DFT results

Q: What does SevenNet-l3i5 (machine-learned potential) give for CrMoC2 in R-3m?
A: The Voigt–Reuss–Hill shear modulus is 94.40 GPa, the polycrystalline Young's modulus (Hill) is 258.1 GPa, the C11 is 462.9 GPa, the C12 is 263.2 GPa, the C13 is 273.5 GPa and the C33 is 379.7 GPa.

Q: What does r2SCAN give for ZrTa3C4 in Pmm2 (remark: doubtful: it includes the strain energy of another functional's geometry)?
A: The enthalpy of formation is -0.3 eV/atom.

Q: What does PBE give for PbSc2B2O7 in R32 (-1% uniaxial strain along [0001])?
A: The volume is 17 Å3/atom.

Task: estimate the LDA (VWN) result for B2 WMo (-4.5% uniaxial strain along [111], other dimensions held).
Answer: near-Fermi-level density of states (DOS, window half-width ≈ 0.2 eV) 0.517 states/eV per atom

Task: estimate the MACE-MPA-0 (machine-learned potential) result for LiLu4AlTe8 in F-43m.
Answer: enthalpy of formation -1.2 eV/atom

Q: What does PBEsol give for TiNbCu3 in I4mm (+0.75% shear strain between [110] and [001])?
A: The magnetization M is 0.0 μB per atom.

Q: What does PBEsol give for K3TaO8 in I-42m?
A: The volume is 15 Å3/atom.

Task: estimate the WC result for ZrNb5N6 in Cmmm.
Answer: enthalpy of formation -1.5 eV/atom

Q: What does PBEsol give for WB4 in Immm (+1.5% biaxial strain in the (001) plane)?
A: The theoretical band gap E_g is 0.0 eV.

Task: estimate the TPSS result for In2PAs in P3m1 (+1% biaxial strain in the (0001) plane) (remark: doubtful: the gap is so narrow that the bands may be crossed or inverted).
Answer: theoretical smallest valence-to-conduction band gap at the same k-point 0.104 eV

Q: What does SevenNet-0+D3(BJ) (machine-learned potential) give for 1T-HfSe2 in P-3m1 (+1.5% biaxial strain in the (0001) plane)?
A: The E(ε) − E(0) is 4.048 meV atom⁻¹ and the mean biaxial stress (tension positive) is 1.766 GPa.

Q: What does PBE give for CsCl-type TiCo (-2.25% uniaxial strain along [111]) (remark: doubtful)?
A: The near-Fermi-level density of states (DOS, window half-width ≈ 0.2 eV) is 1.426 states/eV per atom, the mean magnitude of the group velocity on the Fermi surface is 3.096 10⁵ m/s, the E(ε) − E(0) is 3.491 meV atom⁻¹ and the applied uniaxial stress (σ > 0 for tension) is -3.920 GPa.